With HSE, we obtain for LuAlCO [P63mc] a calculated band-gap energy of 2.30 eV.
Calculations on tetragonal Rh3CoTi4 [P4/mmm, tetragonal] with r²SCAN yield a plasma frequency of 3.96 eV, a root mean square (RMS) electron velocity on the Fermi surface of 3.16 ×10⁵ m/s, a product of resistivity and mean free path of 10.9 ×10⁻¹⁶ Ω m², a lowest Drude plasma frequency of 2.91 eV, a highest plasma frequency ωp in any direction of 4.39 eV and a product of bulk resistivity and mean free path (ρ0λ) along the optimal axis of 9.01 ×10⁻¹⁶ Ω m².
Calculations on orthorhombic Tb2LiNaSe4 [Imma, orthorhombic] with r²SCAN yield an effective electron mass in the b direction of 0.46 m₀, an electron m* (∥ a) of 0.47 m₀ and an electron effective mass along the c axis of 0.47 m₀.
Calculations on rhombohedral Al3MnSc2 [R-3m, rhombohedral] with r²SCAN yield a N(EF) of 0.58 per eV per atom.
With r²SCAN, we obtain for NdPdScSe3 [P21/m] (remark: 4f levels left out) a calculated band-gap energy of 0.00 eV.
With r2SCAN+rVV10, we obtain for K8PaO6 [R-3] a 2p orbital population per O atom (occupied states) of 5.0 and an occupied O 2p band center relative to the Fermi level of -1.86 eV.
Calculations on monoclinic TlPuAs2O8 [C2/m, monoclinic] with HSE yield a calculated minimum direct band gap of 1.94 eV.
With r2SCAN+U, we obtain for monoclinic Ti2LaCaO6 [Pc, monoclinic] a V/N of 11.9 Å³/atom.